Simulation summary

At the LDA level, tetragonal MgRh2Pt (space group P4/mmm) shows a DOS near EF (about ±0.4 eV) of 0.899 states/eV per atom.
According to r²SCAN, NdSF (space group P4/nmm) has a magnetic moment per atom of 1.00 μB per atom.
According to B1WC, rhombohedral Al5GaAsP5 (space group R3) has an energy at which optical absorption first reaches 10 per micrometre of 3.857 eV, an optical reflectivity at a wavelength of 589 nm of 24.53 %, an index of refraction at 589 nm of 2.963, a k (589 nm) of 0.000, an index of refraction at 193 nm of 2.056 and a k (193 nm) of 3.034.
At the OFR2 level, neutral antisite Cu on the Ni sublattice in orthorhombic CuCoNiS4 (space group Imma) (28-atom host supercell) shows a DOS near EF (about ±0.4 eV) of 0.479 states/eV per atom.
According to r²SCAN, the (1 1 0) surface plane of tetragonal Sc4AuGa3 (space group P4/mmm) (t_film = 9.4 Å) has an average nearest-neighbour interatomic distance of 2.848 Å, a film thickness (nucleus to nucleus) of 7.425 Å and a minimum interatomic distance of 2.753 Å.
At the r²SCAN level, the (1 0 0) surface plane of tetragonal PdAu4Ag3 (space group I4/mmm) (t_film = 8.1 Å) shows a workfunction of 4.69 eV.
According to r²SCAN, a neutral Sb vacancy defect in orthorhombic Cs4Cu2SbBi (space group Amm2) (32-atom host supercell) has a total spin moment per cell of 1 Bohr magnetons and a largest atomic spin magnetic moment of 0.034 Bohr magnetons.
According to r2SCAN+SOC, a two-dimensional (2D) nanosheet of GeSbTe3 has a workfunction of 4.98 eV.
At the HSE12s level, a neutral B vacancy defect in tetragonal Be4B (space group P4/nmm) (40-atom host supercell) shows a DOS near EF (about ±0.4 eV) of 0.111 states/eV per atom.
At the HSE06 level, monoclinic IrPd3Ge2Si2 (space group Pm) shows an E_form of -0.64 eV/atom.
At the HSE06 level, orthorhombic CrIr5 (space group Amm2) shows a DOS near EF (about ±0.4 eV) of 0.680 states/eV per atom.
At the PBEsol level, the (110) surface of In2V2O7 (space group C2/m) (10.3 Å film) shows a computed Eg^dir of 0.959 eV.
According to MEAM (force field), orthorhombic Co4Pd3 (space group Immm) (remark: doubtful: it relaxed to a cell whose proportions differ from the given one's by over 8%) has an atomic volume of 12.8 Å³ per atom.
According to PBEsol, tetragonal Ba2VO4 (space group I4/mmm) has an E_form of -2.77 eV/atom.
According to mBEEF, a two-dimensional (2D) nanosheet of rhombohedral MnGeTe3 (space group R-3) (1 layer thick) has a magnetic moment per atom of 0.80 μB per atom.
At the PBEsol level, Ru substituting for Ir in Y4IrIn (space group F-43m) (1 in 4) shows an energy of substitution of 1.12 eV.
According to r²SCAN, tetragonal SnGeSe4 (space group P-42c) has a hole effective mass (harmonic mean over directions) of 0.431 m₀.
At the PBEsol level, tetragonal Cs2PdH4 (space group P42/mnm) shows an atomic volume of 23.2 Å³ per atom.
According to PBEsol, a neutral Se vacancy defect (site 2 of 2) in monoclinic AuGaSe2 (space group Cc) (32-atom cell, chemical potentials of the pure elements) has an E_f of 1.59 eV.
According to PET-OMat-S (machine-learned potential), rhombohedral Ta3Ti2C5 (space group R-3m) has an E_form of -0.76 eV/atom.
At the HSE06 level, a neutral Ba self-interstitial in cubic BaSnO3 (40-atom cell, chemical potentials of the pure elements) (remark: doubtful: it includes the strain energy of another functional's geometry) shows an E_f of 10.45 eV.
At the r2SCAN+rVV10 level, a Mn dopant on a Cu site in tetragonal Mg4AuCu (space group I422) (site fraction 1/4) shows an energy of substitution of 0.62 eV.
At the LDA+U level, orthorhombic ScInCrO6 (space group Fmm2) (remark: doubtful: it includes the strain energy of another functional's geometry) shows an excess enthalpy over a mechanical mixture of I-42m In2CrO6 and I-42m Sc2CrO6 of 20.87 meV/atom.
According to HISS, an I dopant on a S site (site 2 of 2) in a sheet of W3MoS4Te4 (site fraction 1/12) has a computed widest gap in the density of states around EF of 0.739 eV, a computed energy gap between occupied and unoccupied states of 0.409 eV, a total spin moment per cell of 1 Bohr magnetons and a largest atomic spin magnetic moment of 0.664 Bohr magnetons.